Relaxed structures from a DFT study of Hf on Ga's site next to a vacancy of Ga in Ga2O3 (C2/m)

They can include metastable forms and reference structures, such as a clean host or a free molecule. Learned potentials proposed many of the starting structures, and made any amorphous part.

A periodic cell (Ga66HfO102, charge -1, net moment 1 μB), relaxed in HSE06:
169
Lattice="-3.3507 -4.5598 -11.2842 -1.3888 -12.1593 5.641 -10.8679 6.0797 -5.6454" pbc="T T T"
Ga -13.554 1.512 -15.278
O -13.088 -4.544 -13.529
O -13.092 -1.501 -13.514
O -13.088 1.514 -13.499
Ga -10.168 -3.015 -12.957
Ga -10.166 0.052 -12.943
O -9.187 -4.527 -12.659
O -9.199 -1.487 -12.656
Ga -13.42 -6.08 -12.404
Ga -13.434 -3.021 -12.377
Ga -13.414 0.003 -12.332
O -11.567 -6.077 -11.742
O -5.356 -4.488 -11.651
O -11.546 -3.019 -11.689
O -11.514 0.004 -11.652
O -13.621 -7.618 -10.987
O -7.358 -6.07 -11.043
O -13.616 -4.541 -10.985
O -7.446 -3.03 -10.915
O -13.571 -1.507 -10.937
Ga -11.774 -7.644 -10.338
Ga -11.766 -4.523 -10.349
Ga -11.669 1.488 -10.253
Ga -11.693 -10.629 -10.218
Ga -5.669 -6.07 -10.206
Ga -5.554 -3.042 -10.25
Ga -11.678 -1.541 -10.232
O -9.889 -7.618 -9.869
O -3.695 -6.07 -9.928
O -9.885 -4.555 -9.877
O -9.767 -1.58 -9.903
O -9.76 1.482 -9.918
Ga -8.775 -9.037 -9.602
Ga -8.771 -3.138 -9.614
Ga -8.786 -0.055 -9.632
O -12.043 -6.081 -9.21
O -12.024 -12.149 -9.074
O -12.105 -9.119 -9.085
O -5.887 -7.609 -9.065
O -5.881 -4.532 -9.061
O -12.103 -3.048 -9.092
O -5.88 -1.511 -9.09
O -12.019 -0.024 -9.084
O -12.006 2.991 -9.078
Hf -10.12 -6.083 -8.517
O -8.317 -0.018 -7.859
O -8.335 -12.155 -7.847
O -8.263 -9.118 -7.831
O -8.256 -3.051 -7.845
O -8.269 -6.085 -7.703
Ga -5.447 -13.68 -7.3
Ga -5.452 -10.634 -7.313
Ga -11.553 -9.009 -7.329
Ga -5.452 -7.59 -7.298
Ga -5.431 -4.548 -7.294
Ga -11.555 -3.154 -7.333
Ga -5.447 -1.526 -7.314
Ga -11.557 -0.061 -7.308
Ga -11.563 2.99 -7.294
O -10.47 -7.567 -7.077
O -10.465 -4.593 -7.083
O -4.46 -12.157 -7.037
O -10.584 -10.576 -7.026
O -4.468 -9.114 -7.019
O -4.46 -6.075 -6.996
O -4.439 -3.029 -7.01
O -10.577 -1.59 -7.035
O -10.565 1.468 -7.031
O -10.589 4.531 -7.044
Ga -8.676 -13.688 -6.684
Ga -8.669 -10.635 -6.702
Ga -2.523 -3.04 -6.704
Ga -8.66 -1.538 -6.715
Ga -8.665 1.501 -6.694
Ga -8.594 -7.64 -6.572
Ga -8.584 -4.525 -6.583
O -6.781 -13.66 -6.009
O -6.772 -10.645 -5.996
O -12.893 -9.109 -6.019
O -6.771 -1.512 -6.005
O -6.785 1.526 -6.008
O -6.731 -7.617 -5.938
O -12.995 -6.084 -5.901
O -6.726 -4.537 -5.946
O -8.835 -12.158 -5.285
O -2.691 -4.554 -5.276
O -8.799 -3.028 -5.259
O -2.678 -1.511 -5.3
O -8.824 -0.008 -5.295
O -8.845 3.043 -5.281
O -8.804 -9.135 -5.243
O -8.781 -6.082 -5.183
Ga -6.939 -12.158 -4.606
Ga -6.908 -9.127 -4.561
Ga -13.058 -7.669 -4.57
Ga -6.904 -3.019 -4.561
Ga -6.937 0.005 -4.598
Ga -6.951 3.052 -4.591
Ga -6.915 -6.074 -4.526
O -5.029 -15.191 -4.28
O -5.022 -12.153 -4.275
O -5.007 -9.113 -4.251
O -11.151 -7.641 -4.301
O -11.158 -4.56 -4.312
O -5.001 -3.02 -4.278
O -11.156 -1.521 -4.295
O -5.025 0.025 -4.296
O -11.161 1.521 -4.287
O -5.006 -6.065 -4.239
Ga -4.044 -13.68 -3.996
Ga -4.029 -10.638 -3.987
Ga -10.169 -9.156 -3.973
Ga -4.02 -7.59 -3.969
Ga -10.204 -6.098 -4.006
Ga -4.02 -4.538 -3.957
Ga -10.177 -3.043 -4.009
Ga -4.028 -1.49 -4.005
Ga -10.176 0.007 -4.016
Ga -10.214 3.062 -4.004
O -7.268 -10.644 -3.428
O -7.252 -7.611 -3.397
O -7.251 -4.539 -3.405
O -7.25 -1.501 -3.429
O -7.282 1.531 -3.446
O -3.527 -1.502 -2.269
O -3.596 -13.679 -2.222
O -3.602 -10.637 -2.207
O -9.718 -9.136 -2.201
O -3.595 -7.587 -2.189
O -9.753 -6.104 -2.223
O -3.593 -4.534 -2.182
O -9.736 -3.059 -2.241
O -3.595 1.521 -2.196
Ga -6.826 -10.638 -1.652
Ga -6.814 -7.601 -1.624
Ga -6.805 -4.545 -1.634
Ga -6.793 -1.501 -1.639
O -5.848 -12.164 -1.378
O -5.832 -9.127 -1.35
O -11.979 -4.567 -1.419
O -5.831 -3.029 -1.359
O -5.839 -6.076 -1.344
Ga -3.95 -12.162 -1.106
Ga -10.084 -4.584 -1.089
Ga -3.915 -9.114 -1.043
Ga -10.07 -7.61 -1.044
Ga -3.926 -6.052 -1.033
Ga -3.912 -2.971 -1.008
Ga -3.918 -0.043 -1.01
O -2.025 -9.143 -0.371
O -8.175 -7.599 -0.352
O -2.034 -6.104 -0.369
O -8.201 -4.58 -0.392
O -2.005 -3.111 -0.361
O -4.084 -10.639 0.369
O -4.091 -7.602 0.369
O -10.24 -6.096 0.351
O -4.096 -4.565 0.38
Ga -2.2 -7.585 1.031
Ga -2.209 -4.546 1.04
Ga -2.198 -10.595 1.071
O -6.421 -9.097 1.374
O -6.422 -6.033 1.392
Ga -5.431 -10.618 1.673
Ga -5.441 -7.562 1.661
O -2.516 -12.173 2.18
O -2.544 -9.099 2.206
O -2.532 -6.078 2.195
Ga -2.096 -12.179 3.976

A periodic cell (Ga66HfO102, charge -2), relaxed in HSE06:
169
Lattice="-3.3507 -4.5598 -11.2842 -1.3888 -12.1593 5.641 -10.8679 6.0797 -5.6454" pbc="T T T"
Ga -13.53 1.507 -15.255
O -13.066 -4.565 -13.52
O -13.075 -1.53 -13.497
O -13.089 1.503 -13.478
Ga -10.181 -3.026 -12.943
Ga -10.163 0.033 -12.939
O -9.176 -4.543 -12.671
O -9.188 -1.504 -12.65
Ga -13.378 -6.103 -12.359
Ga -13.391 -3.062 -12.339
Ga -13.397 -0.015 -12.324
O -11.518 -6.063 -11.726
O -11.518 -3.015 -11.654
O -5.385 -4.562 -11.637
O -11.513 0.004 -11.649
O -13.59 -7.63 -10.99
O -13.584 -4.531 -10.969
O -7.445 -6.077 -10.94
O -7.428 -3.029 -10.928
O -13.578 -1.513 -10.921
Ga -11.709 -10.616 -10.223
Ga -11.713 -7.56 -10.178
Ga -5.564 -6.081 -10.24
Ga -11.711 -4.634 -10.168
Ga -5.538 -3.036 -10.235
Ga -11.682 -1.545 -10.241
Ga -11.674 1.513 -10.248
O -9.759 -7.606 -9.915
O -3.654 -6.096 -9.906
O -9.764 -4.536 -9.929
O -9.766 -1.494 -9.921
O -9.766 1.564 -9.905
Ga -8.815 -6.072 -9.651
Ga -8.785 -3.016 -9.652
Ga -8.791 -9.127 -9.646
Ga -8.79 0.039 -9.621
O -12.105 -6.095 -9.155
O -12.021 -12.154 -9.061
O -5.885 -7.61 -9.09
O -5.875 -4.556 -9.08
O -12.016 -3.052 -9.076
O -5.873 -1.514 -9.077
O -12.007 -0.013 -9.091
O -12.026 -9.11 -9.046
O -12.083 2.993 -9.044
O -8.259 -9.162 -7.886
O -8.198 -6.074 -7.934
O -8.264 -2.993 -7.894
O -8.341 -12.151 -7.84
O -8.34 0.013 -7.848
Ga -5.427 -13.672 -7.291
Ga -5.434 -10.643 -7.316
Ga -11.559 -9.031 -7.286
Ga -5.41 -7.605 -7.321
Ga -5.406 -4.56 -7.31
Ga -11.562 -3.13 -7.303
Ga -5.41 -1.507 -7.303
Ga -11.558 -0.039 -7.317
Ga -11.562 3.017 -7.287
O -4.439 -12.155 -7.03
O -10.581 -10.598 -7.008
O -4.441 -9.128 -7.035
O -10.456 -7.613 -6.961
O -4.439 -6.086 -7.019
O -10.464 -4.551 -6.974
O -4.439 -3.037 -7.012
O -10.582 -1.564 -7.033
O -10.582 1.494 -7.017
O -10.583 4.536 -7.009
Ga -8.538 -7.619 -6.798
Ga -8.543 -4.531 -6.8
Ga -8.667 -13.671 -6.685
Ga -8.678 -10.632 -6.671
Ga -2.53 -3.051 -6.689
Ga -8.674 -1.513 -6.69
Ga -8.665 1.545 -6.697
O -6.776 -13.671 -6
O -6.767 -10.656 -6.008
O -12.928 -9.135 -6.007
O -6.746 -7.627 -6.023
O -6.749 -4.535 -6.023
O -6.768 -1.502 -6.023
O -6.769 1.513 -6.017
O -12.927 -6.081 -5.872
Hf -10.868 -6.079 -5.649
O -8.809 -6.078 -5.426
O -8.828 -12.155 -5.271
O -8.802 -9.139 -5.269
O -2.712 -4.577 -5.27
O -8.809 -3.025 -5.291
O -2.73 -1.544 -5.27
O -8.835 -0.004 -5.29
O -8.829 3.015 -5.285
Ga -6.921 -12.161 -4.595
Ga -6.935 -9.136 -4.592
Ga -7.033 -6.077 -4.566
Ga -6.949 -3.029 -4.604
Ga -6.951 0.015 -4.614
Ga -6.956 3.062 -4.599
Ga -13.192 -7.628 -4.498
O -5.025 -15.198 -4.258
O -5.005 -12.169 -4.272
O -5.023 -9.137 -4.278
O -11.272 -7.608 -4.323
O -5.073 -6.08 -4.29
O -11.28 -4.546 -4.337
O -5.04 -3.043 -4.281
O -11.155 -1.562 -4.289
O -5.041 0.006 -4.273
O -11.159 1.504 -4.288
Ga -3.995 -13.686 -3.999
Ga -4.009 -10.651 -3.992
Ga -10.174 -9.03 -3.995
Ga -4.075 -7.593 -3.999
Ga -4.069 -4.573 -3.99
Ga -10.177 -3.128 -4.012
Ga -4.073 -1.52 -3.983
Ga -10.184 -0.033 -3.999
Ga -10.166 3.026 -3.995
O -7.258 -1.503 -3.46
O -7.255 -10.655 -3.428
O -7.265 -7.616 -3.448
O -7.272 -4.542 -3.447
O -7.272 1.53 -3.441
O -9.71 -3.049 -2.252
O -3.596 -13.697 -2.205
O -3.603 -10.623 -2.204
O -9.72 -9.107 -2.222
O -3.613 -7.584 -2.224
O -3.606 -4.566 -2.216
O -3.604 -1.524 -2.213
O -3.594 1.531 -2.203
O -9.63 -6.064 -2.142
Ga -6.793 -10.646 -1.653
Ga -6.86 -7.588 -1.66
Ga -6.873 -4.553 -1.653
Ga -6.817 -1.507 -1.683
O -5.795 -12.159 -1.362
O -5.845 -9.102 -1.374
O -5.863 -6.07 -1.38
O -11.977 -4.553 -1.383
O -5.844 -3.041 -1.394
Ga -3.834 -12.162 -1.086
Ga -3.933 -9.104 -1.06
Ga -10.025 -7.526 -1.13
Ga -3.948 -6.078 -1.057
Ga -10.023 -4.599 -1.12
Ga -3.942 -3.044 -1.058
Ga -3.916 0.001 -1.053
O -2.066 -9.1 -0.383
O -2.04 -6.084 -0.381
O -2.052 -3.05 -0.365
O -8.152 -7.629 -0.329
O -8.145 -4.53 -0.308
O -4.092 -4.568 0.348
O -4.122 -10.612 0.371
O -4.101 -7.583 0.356
O -10.218 -6.097 0.429
Ga -2.19 -7.607 1.019
Ga -2.201 -4.568 1.033
Ga -2.331 -10.62 1.146
O -6.427 -9.111 1.383
O -6.429 -6.084 1.378
Ga -5.458 -10.634 1.669
Ga -5.435 -7.596 1.664
O -2.609 -9.077 2.234
O -2.527 -6.088 2.188
O -2.67 -12.165 2.282
Ga -2.053 -12.167 3.999
